Computed values

Formula & Symmetry & System & Functional & Remark & Result & measured \\
\hline
monoclinic TiNb2CN2 & Cm & - & HSEsol & - & average DOS within approximately ±0.2 eV of the Fermi level 0.371 states/eV per atom & - \\
rhombohedral VN2S6 & R3 & ε_biax = +1.5% in the (0001) plane & rVV10 & - & lowest optical phonon frequency at Γ (imaginary shown as negative) 109.5 cm^-1 & - \\
tetragonal SrPd2SnP & I4mm & - & r²SCAN & - & mass density 7.255 g cm⁻³; mean nearest-neighbor separation 2.667 Å; cell parameter a 4.456 Å; lattice constant c 10.38 Å; average distance from the Sn site to its 5 nearest neighbors 2.667 Å & - \\
CrFe4Pd & F-43m & - & PBEsol & doubtful & average DOS within approximately ±0.2 eV of the Fermi level 0.742 states/eV per atom; electron spin polarization in an energy window around E_F -6.25 %; modulus of rigidity (Hill average) 115.4 GPa; Young's modulus (Voigt–Reuss–Hill average) 286.9 GPa; elastic constant C11 314.6 GPa; elastic constant C12 121.7 GPa & - \\
monoclinic Ag2HgGeSe3Te & Cm & 2 GPa & HSE06 & - & computed minimum vertical band gap 0.495 eV & - \\
Hg2Mn3S2Te3 & R3m & - & PET-OMat-S (machine-learned potential) & not the ground state & elastic constant C44 10.04 GPa; VRH Poisson's ratio 0.367; isotropic aggregate V_P 3.078 km s⁻¹; transverse acoustic velocity v_T in polycrystalline form 1.410 km s⁻¹; elastic Debye temperature θ_D 153.0 K & - \\
hexagonal Ti2Ag2InGa & P-6m2 & - & PET-OMAD-S (machine-learned potential) & - & elastic constant C44 37.25 GPa; VRH Poisson's ratio 0.317; isotropic aggregate V_P 4.559 km s⁻¹; transverse acoustic velocity v_T in polycrystalline form 2.359 km s⁻¹; elastic Debye temperature θ_D 305.6 K & - \\
monoclinic BaSrCdB2O6 & Cm & - & PBEsol & - & cell volume per atom 12.8 A^3/atom & - \\
cubic MgCd3S4 & P-43m & - & r2SCAN+D4 & - & cell volume per atom 24.4 A^3/atom & - \\
LiHfIrSn & F-43m & - & mTASK & doubtful & harmonic mean of the directional hole effective masses 0.582 m_e & - \\
tetragonal Y3LuCo4C4 & I-42m & - & MACE-MPA-0 (machine-learned potential) & - & E_form -0.36 eV atom⁻¹ & - \\
alpha-quartz silicon dioxide & - & ε_biax = +1% in the (0001) plane & r²SCAN & - & cell parameter a 4.969 Å; lattice constant c 5.405 Å; mass density 2.590 g cm⁻³; mean nearest-neighbor separation 1.613 Å; smallest first-neighbour distance of oxygen 1.613 Å; largest O–ligand distance in the first coordination shell 1.616 Å & unstrained SiO2 (α-quartz, P3121): a = 4.9, c = 5.397 Å (single crystal); unstrained SiO2 (β-quartz (low-temperature, trigonal), P3121): density 2.65 g/cm³ (298 K) \\
hafnium lead carbide MAX phase & - & ε_biax = +0.75% in the (0001) plane & PBEsol & without LO-TO splitting & maximum zone-center phonon frequency (no LO-TO splitting) 592 cm^-1 & - \\
tetragonal Al2SiTe & I-42d & under +0.75% shear between [001] and [100] & PET-OMat-S (machine-learned potential) & - & lowest optical phonon frequency at Γ (imaginary shown as negative) 72.47 cm^-1 & - \\
ZrMnZn4 & F-43m & - & r2SCAN+rVV10 & - & magnetization M 0.20 Bohr magnetons per atom & - \\
rhombohedral YRhF6 & R-3 & - & PBEsol & doubtful & lowest optical phonon frequency at Γ (imaginary shown as negative) 87.48 cm^-1 & - \\